We ran DFT-r2SCAN on an O atom (bonded to 1 Ga and 2 Zn; 3.53 Å from the defect) at an O vacancy holding one H (charge -1; as H on metal; the missing O was bonded to 1 In, 1 Ga and 2 Zn; nearest metals Ga at 1.9 Å, In at 2.2 Å, Zn at 2.2 Å, Zn at 2.7 Å and Zn at 3.6 Å) in a-InGaZnO4 cooled at a rate of 270 × 10¹² K/s (remark: not checked against measurements; a learned potential made the glass; it may ionize in a larger cell; metals trap two of the electrons, and in HSE06 such forms are almost never as stable as charge +1; without the cell's charged background, about 0.2 eV higher per unit of positive charge; with the core hole its sign may differ) and found that its ΔEB(O 1s, initial state) with respect to the pristine-film O average is -0.32 eV and its initial-state O 1s core-level binding energy shift relative to the same atom in the defect-free structure is -0.25 eV.